Crystal & Case & Theory & Strain energy per atom [meV per atom] & Uniaxial normal stress (compression negative) [GPa] \\
\hline
hawleyite (cadmium(II) sulfide) & +1.5% uniaxial strain along [001] & PET-OMAD-S (machine-learned potential) & 0.503 & 0.432 \\